Crystal	System	Theory	Remark	⁶⁹Ga principal hyperfine coupling constant (smallest in magnitude) [MHz]	Intermediate-magnitude principal value of the ⁶⁹Ga hyperfine tensor [MHz]	Gallium-69 hyperfine parameter along the principal axis of strongest coupling [MHz]
gallium nitride	Ca–Fe complex (Ca<sub>Ga</sub>–Fe<sub>Ga</sub>), charge +1, spin 5/2, about Cs symmetry, nucleus: Ga with 4 N at 1.94 to 1.97 Å, 3.17 Å from the atom with the most spin, mean of 2 alike	HSE06 hybrid DFT	the ground state is unsure; the isotropic part lacks core polarization	7.13	7.78	10.3